crystal & space group & functional & E_f [eV per atom] \\
\hline
In3AsSe3 & R3m & r2SCANh & -0.6 \\